Calculated properties

orthorhombic As17Si18TeV18 in Cmm2; r2SCAN; enthalpy of formation: -0.44 eV/atom
LiCu2AsS4 in I-42m; HSE06; calculated smallest direct band-gap energy Eg,dir: 2.02 eV; calculated electronic band gap Eg with SOC included: 1.93 eV; theoretical density: 3.66 g/cm^3; energy relative to the most stable decomposition products: -6 meV atom⁻¹
monoclinic Te4Th in P21/m; r²SCAN+rVV10; calculated smallest direct band-gap energy Eg,dir: 0.51 eV
tetragonal copper nitrate (Cu(NO3)2) in I41/a, (001) surface plane; r²SCAN+U+rVV10; γ_surf: 0.10 J m-2
hexagonal HfV2 in P63/mmc, (11-22) surface plane; r2SCAN; γ_surf: 2.04 J m-2
rhombohedral Ge4Se3Te in R3m, (11-20) surface plane; r2SCAN; γ_surf: 0.33 J m-2
Y5V2O12 in P-1; r²SCAN+U; elongation of the equilibrium morphology: 1.14; flatness of the Wulff construction: 1.01; dominant facet family's share of the equilibrium crystal shape (ECS) area: 22 %; average surface energy γ_avg of the Wulff particle: 0.99 J m-2; formation energy at a particle size of 5 nm: -3.404 eV/atom; ECS sphericity: 0.87
cubic Cr3OTi3 in Fd-3m, (111) surface plane, no spin; r2SCAN; γ_surf: 2.42 J m-2